Simulation summary

With SCAN, we obtain for wolframite-type ScTaO4 in P2/c (-1.2% uniaxial strain along [010]) a hole mass (harmonic mean over directions) of 2.877 m_e. With DFT (PBEsol), we obtain for HfTiFe3Sb2 in #1 a hole mass (harmonic mean over directions) of 0.779 m_e and an energy relative to the R3m order of 20.34 meV/atom. Calculations on Rb2TeCl4Br2 in I4/mmm (-1.6% uniaxial strain along [110]) with r2SCAN meta-GGA yield a hole mass (harmonic mean over directions) of 1.360 m_e, an energy relative to the unstrained cell of 0.457 meV/atom and a uniaxial stress, positive in tension of -0.233 GPa. With MS1, we obtain for ordered TaPdAl0.5In0.5 in #115 (remark: doubtful) a hole mass (harmonic mean over directions) of 0.164 m_e. With HSE06 hybrid DFT, we obtain for GeS2 in #122 (+2% biaxial strain in the (100) plane, other dimensions held) (remark: doubtful) a hole mass (harmonic mean over directions) of 0.706 m_e. With AM05, we obtain for Na2LiAu3C6 in #155 a hole mass (harmonic mean over directions) of 0.885 m_e. Calculations on Ba2UAu2S5 in #12 with optB88-vdW+U+SOC yield a hole mass (harmonic mean over directions) of 0.645 m_e, a largest spin moment on one atom of 1.694 μB and a largest orbital moment on one atom, in size of 2.022 μB. Calculations on C10H8N2 in #14 with HSE06+D3 (remark: doubtful) yield a hole mass (harmonic mean over directions) of 4.457 m_e. Calculations on Na4CdAs2 in #166 (+2.4% biaxial strain in the (0001) plane) with TASK yield a hole mass (harmonic mean over directions) of 1.018 m_e. Calculations on Li2PtCl6 in #225 with r2SCAN meta-GGA yield a hole mass (harmonic mean over directions) of 2.100 m_e. Calculations on LaLiCdAs2 in P3m1 with SCAN yield a hole mass (harmonic mean over directions) of 0.251 m_e. With r²SCAN+rVV10, we obtain for InGa3P4 in P-4m2 (on the lattice of InAl3P4) a hole mass (harmonic mean over directions) of 0.228 m_e.